{"formula": "Tl2Al3P3S3", "sg": "Pmm2", "xc": "N12", "calculated electronic band gap [eV]": 0.8}
{"formula": "O8 Pb2 Sn3", "sg": "C2/m", "xc": "HSE", "calculated electronic band gap [eV]": 3.4}
{"formula": "Mo4 Ta1 W4", "sg": "I4/mmm", "xc": "LDA", "calculated electronic band gap [eV]": 0.0}
{"formula": "Ir1 O6 Sr3", "sg": "Fm-3m", "xc": "PBEsol+SOC", "calculated electronic band gap [eV]": 0.0}
{"formula": "NbSnS4", "sg": "Pmmn", "xc": "rev-vdW-DF2", "calculated electronic band gap [eV]": 0.0}
{"formula": "Zn4Te2SSe", "sg": "Cm", "xc": "r²SCAN", "calculated electronic band gap [eV]": 1.4}
{"formula": "tetragonal palladium monosulfide", "lab value": "band gap = 1.6 eV", "xc": "BEEF-vdW", "calculated electronic band gap [eV]": 0.0}
{"formula": "Ag2 Li1 P2 Yb1", "sg": "P-3m1", "xc": "LDA", "remark": "doubtful: differences from other cells or methods may come from unequal k-meshes, smearings or other settings; 4f levels left out", "calculated electronic band gap [eV]": 0.0}
{"formula": "dizirconium silicide (Zr2Si)", "sg": "Pnma", "case": "+2.4% biaxial strain in the (001) plane, other dimensions held", "lab value": "unstrained Zr2Si (tetragonal, I4/mcm): band gap = 0 eV (metallic, no gap)", "xc": "GGA-PBEsol", "calculated electronic band gap [eV]": 0.0}
{"formula": "Al1 As1 Cd1 Te1", "sg": "R3m", "xc": "HSE12", "calculated electronic band gap [eV]": 1.4}
{"formula": "V4CoSe8", "sg": "C2/m", "xc": "GGA-PBEsol", "calculated electronic band gap [eV]": 0.0}
{"formula": "Cd2 Mg1 S1 Se2", "sg": "P3m1", "xc": "r²SCAN0", "calculated electronic band gap [eV]": 2.1}
{"formula": "Al2 As1 In2 Sb3", "sg": "Fmm2", "xc": "HSE", "calculated electronic band gap [eV]": 1.0}
{"formula": "elemental silicon (Si)", "sg": "C2/m", "case": "+3.6% biaxial strain in the (010) plane", "lab value": "unstrained Si (diamond structure, Fd-3m): band gap = 1.1 eV (0 K)", "xc": "GFN1-xTB (tight binding)", "calculated electronic band gap [eV]": 0.6}
{"formula": "chalcopyrite zinc germanium diarsenide", "sg": "I-42d", "lab value": "band gap = 1.15 eV (chalcopyrite, 300 K)", "xc": "r²SCAN", "calculated electronic band gap [eV]": 0.6}
{"formula": "Mo1 Pd1 Si3 Ti1", "sg": "Amm2", "xc": "OFR2", "calculated electronic band gap [eV]": 0.0}